Simulation summary

Crystal & Symmetry & System & Method & Remark & Result \\
\hline
reaction Sc(CH3C(O)CHC(CH2)O)(acac)2* → Sc(acac)2* + CH3C(O)CHC(CH2)O* on Al/Sc-terminated Al3Sc(111) & - & acac: acetylacetonate & harmonic transition-state theory on r²SCAN+rVV10//rev-vdW-DF2 & the same calculation in rev-vdW-DF2 missed its lab check on barriers & log10 of the forward rate constant in s⁻¹ at 200 °C 5.2; log10 of the forward rate constant in s⁻¹ at 300 °C 7.0; log10 of the forward rate constant in s⁻¹ at 400 °C 8.2; log10 kb (s⁻¹ per site, unit coverages) at 300 °C 7.5 \\
reaction of InCl3 with HI to form InCl2I and HCl in the gas phase & - & - & transition-state theory with Eckart tunneling on r²SCAN-D4//ωB97X-D3(BJ) & the same calculation in ωB97M-V missed its lab check on rates; overstated, as the saddle lies below the reactants & log₁₀[k∞(100 °C)/(cm³ molec⁻¹ s⁻¹)] -9.7; log₁₀[k∞(200 °C)/(cm³ molec⁻¹ s⁻¹)] -10.0; log₁₀[k∞(300 °C)/(cm³ molec⁻¹ s⁻¹)] -10.3; log₁₀[k∞(400 °C)/(cm³ molec⁻¹ s⁻¹)] -10.7 \\
clean Cu(111) & - & reaction AlMe3 → AlMe2* + Me* (dissociative adsorption), in-plane supercell area 0.88 nm² & rev-vdW-DF2//r²SCAN+rVV10 & not checked against measurements & E_ads of the unreacted molecule (negative = bound) -0.74 eV; E_rxn (product vs. separated reactants) -0.71 eV \\
gaseous WF3 & - & name: tungsten trifluoride & ωB97M-V//ωB97X-D3(BJ) & a ground state's spin is unsure & W 5d contribution to the hole orbital after ionisation without geometry relaxation 80 %; F 2p contribution to the hole orbital after ionisation without geometry relaxation 16 %; RMS radius of the orbital vacated by vertical ionization 1.2 Å \\
Si0.5Ge0.5(100)-(2×1):Cl surface (one Cl on each dimer atom) with 0.8 O per nm² then adsorbed & - & removal of one surface atom as SiO(g), 1.23 nm² slab cell & HSE06//r²SCAN+rVV10 & not checked against measurements; a rebuilt layer, which a real surface needn't reach; an upper bound; one random arrangement of the alloy & lowest removal energy found among the sites, with any ligands supplied by the surface 4.77 eV \\
gas-phase ion-pair formation e⁻ + W(NtBu) → W⁻ + NtBu⁺ (rearranged) + e⁻ & - & - & r²SCAN-D4//ωB97X-D3(BJ) & not checked against measurements & reaction threshold energy from thermochemistry at 0 K 10.09 eV \\
otherwise H-terminated 4H-SiC(000-1) with bilayer steps & - & reaction CH3Cl(g) → CH3* + Cl* (dissociative adsorption; CH3 goes to the C atom and Cl to the Si atom) at an atom of a step's edge and a top atom bonded to it (bare Si and bare C), in-plane supercell area 2.62 nm² & r²SCAN+rVV10 & not checked against measurements & E_ads of the unreacted molecule (negative = bound) -0.59 eV; E_rxn (product vs. separated reactants) -4.08 eV \\
Ti(N(CH3)2)4 adsorbed on Si-terminated C54-TiSi2(111) & - & - & optB88-vdW//rev-vdW-DF2 & the same calculation in rev-vdW-DF2 missed its lab check & surface binding energy of the adsorbate, Eb (negative if bound) -1.98 eV; E_form using solid Ti and CH4, NH3 and H2 gases as references 3.48 eV \\
clean Mo(110) & - & ordered monolayer of the alkyne C12H5F17 (R-C≡CH → RCC* + ½ H2, R = 1H,1H,2H,2H-perfluorodecyl), molecules packed at 3.58 per nm², 1 to a cell & BEEF-vdW on rev-vdW-DF2 geometries & this kind of calculation missed its lab check; such changes were mostly too negative & work function shift ΔΦ on coating 0.81 eV \\
a-InGaZnO4 (cooling rate 270 K/ps) & - & O atom (bonded to 2 Ga and 1 Zn at 1.83 to 1.95 Å), non-defective cell, melt-quench realization 4 & r²SCAN & such values missed their lab check; a learned potential made the glass & C_Q(¹⁷O) 5.73 MHz; quadrupole asymmetry parameter η 0.73 \\
w-Zn0.67Mg0.33O with 2.08% Ge and 2.08% compensating vacancies on the cation sublattice & - & 0 GPa, one Zn30Mg16GeO48 quasirandom supercell, lowest of the unconstrained ferroelectric switching paths found, 48 formula units & HSE06 on r²SCAN+rVV10 geometries & not checked against measurements & ΔEsw (switching barrier) 49.9 meV per formula unit \\
dissociation of adsorbed NH2 into NH* and H* on Al-terminated θ-CuAl2(001) & - & - & r²SCAN+rVV10//rev-vdW-DF2 & not checked against measurements & reaction energy for separately adsorbed reactants and products 0.00 eV \\
otherwise H-terminated Si(110) & - & reaction Si2H6(g) → Si2H5* + H* (dissociative adsorption) at two bonded surface atoms (bare Si and bare Si), in-plane supercell area 1.25 nm² & RPBE//r²SCAN+rVV10 & r2SCAN+rVV10 missed its lab check on barriers & activation barrier relative to the adsorbed state 0.29 eV; TS energy vs. separated reactants 0.47 eV; reverse activation energy 2.04 eV; Ea,overall (largest energy increase from any state to a later one) 0.47 eV \\
cubic TiC & No. 225 & Ti lattice sites left vacant at random, 12% of Ti sites, equivalent to 5.8 per 100 total lattice sites & r²SCAN on PBEsol geometries & many defects may have changed form on relaxing; some light atoms bonded to each other & density of states at the Fermi level 0.27 states/(eV atom) \\
gas-phase dissociation GeH2Me → GeH2 + CH3 & - & - & PBE0-D3(BJ)//ωB97X-D3(BJ) & not checked against measurements & BDE(0 K) 2.23 eV \\
low quartz (SiO2) & - & Hf-on-Si substitution paired with interstitial H, net charge -1 e & r²SCAN & - & Bader charge on a single O atom at 1.9 Å from the defect centre -1.44 e; Bader charge on a single O atom at 2.0 Å from the defect centre -1.47 e; Bader charge on a single Si atom at 2.2 Å from the defect centre 3.19 e; Bader charge on a single O atom at 2.6 Å from the defect centre -1.46 e; Bader charge of one O atom 2.7 Å from the defect center (lower value of the 2 types at that distance) -1.62 e; Bader charge of one O atom 2.7 Å from the defect center (higher value of the 2 types at that distance) -1.46 e \\
NH2/NH-terminated a-Si3N4 (4.3 NH2 nm⁻², 4.3 NH nm⁻²) & - & O atom (bonded to O, and to Si of the surface) of intact adsorbed O3, adsorbed at a surface density of 0.86 × 10¹⁴ per cm² & r²SCAN ΔSCF on r²SCAN+rVV10 geometries & its lab check passed, but had no case like this; one small patch, and a learned potential made the glass; the surface is metastable, as it has a lower form; at best metastable, as a reacted form is lower; less sure, as electrons probably drifted into a level that the hole pulls down & oxygen 1s ionisation energy referred to the adsorbate-free surface's vacuum level after calibration against a single measured line 536.56 eV \\
unsupported (100) nanosheet of 3 cation layers taken from the θ polymorph of Al2O3 (C2/m) & - & pristine surface, indexed using lattice parameters 11.8, 2.9 and 5.6 Å & r²SCAN+rVV10 & not checked against measurements & CN_eff (cation layer 1 from the higher-E_vac side) 4.2; CN_eff (cation layer 2 from the higher-E_vac side) 4.9; CN_eff (cation layer 3 from the higher-E_vac side) 4.5 \\
elementary step NbCl2* + * → NbCl* + Cl* on NbSi2(10-12) with Si termination & - & - & harmonic transition-state theory on RPBE//rev-vdW-DF2 & the surface itself rearranges; the saddle has no imaginary mode on a rigid slab & log10 of the forward rate constant in s⁻¹ at 200 °C 13.0; log10 of the forward rate constant in s⁻¹ at 300 °C 13.1; log10 of the forward rate constant in s⁻¹ at 400 °C 13.1 \\
O-deficient orthorhombic Pca2_1 Hf0.5Zr0.5O2 with uncompensated vacancies on 4.69% of the O sites & - & fully relaxed, one Hf16Zr16O61 special quasirandom structure (SQS), single-domain, x_1 along the long axis and x_3 along P, with P referenced to fluorite & r²SCAN+rVV10 & - & clamped-ion contribution to the piezoelectric constant e33 0.65 C/m²; e33^int -2.67 C/m²; clamped-ion C33 411 GPa \\
tetragonal ordered Ge0.25Si0.75 & No. 115 & Be-on-Ge substitution, ordered alloy, under the most favorable growth conditions for the defect, Δμ_Be = 0 eV and Δμ_Ge = 0 eV relative to the elemental phases & r²SCAN with HSE06 band edges + a hydrogenic model with r²SCAN's band mass & not checked against measurements & defect formation energy ΔHD,q (q = 0, EF = EV) 2.66 eV; defect formation energy ΔHD,q (q = -1, EF = EV) 2.69 eV \\
gaseous Zn(EtCp)2 & - & name: bis(ethylcyclopentadienyl)zinc & B2GP-PLYP-D3(BJ)//ωB97X-D3(BJ) & not checked against measurements & VIE 7.40 eV; adiabatic ionization potential 7.06 eV; adiabatic electron affinity (AEA) for forming the rearranged anion 0.48 eV; vertical detachment energy of the rearranged anion 1.79 eV \\
EtSH adsorbed on Ru(0001), with a full layer of H in fcc hollows & - & adsorbed as the whole molecule, 0.99 per square nanometre & vdW-DF2 & not checked against measurements & adsorption energy, negative when adsorption is favourable -0.34 eV \\
In-Ga-Zn oxide (amorphous, 5:1:6 metal atomic ratio) & - & Zn atom (neighbours O at 1.90, 1.91 and 1.95 Å; H at 1.69 Å; nearest metal Zn at 2.96 Å; 1.69 Å from the defect) at an O vacancy holding one H (charge +1; as H on metal; the missing O was bonded to 2 In and 2 Zn; nearest metals Zn at 1.9 Å, In at 2.0 Å, In at 2.2 Å, Zn at 2.4 Å and Zn at 3.0 Å) & LAK on r²SCAN geometries & such values missed their lab check; a learned potential made the glass & ⁶⁷Zn quadrupolar coupling constant C_Q 17.2 MHz; quadrupole asymmetry parameter η 0.63 \\